Computed values

At the r²SCAN+SOC level, a neutral Ir vacancy in IrSn4 (C2/m) (30-atom cell, Ir-rich) (remark: doubtful: it includes the strain energy of another functional's geometry) shows a ΔE_f of 1.9 eV.